At the rev-vdW-DF2 level, the surface reaction CHCCHCHC(ad) → CCHCHC(ad) + CH(ad) on Si-terminated TiSi₂(021) (C49 phase, axis order a < c < b) (remark: not checked against measurements) shows a ΔE_rxn (species adsorbed separately) of -0.07 eV.
At the PBEsol on r²SCAN+rVV10 geometries level, a Pca2_1 Hf₀.₅Zr₀.₅O₂ (001) slab in vacuum (6 cation layers) (polar axis c, Hf and Zr in alternate planes, 1×2 cell, with 2 × (OH⁻ added on the positive face and H⁺ added on the negative face), doped with 1 Ti for Hf per 53 Å² cell, dopants in the outermost cation layer at the polarization's positive face) (remark: the same calculation in r2SCAN+rVV10 missed its lab check) shows a segregation energy relative to the slab center (negative = favorable) of -0.880 eV per Ti.